Simulation summary

When adsorbed CH3C(CH)CH3 on Ir(111) is calculated with rev-vdW-DF2 (remark: some starts fell apart, so it may be short-lived), the shortest C-Ir distance (adsorbate C, surface Ir) is 2.09 Å and the maximum C-C bond length within the adsorbate is 1.53 Å.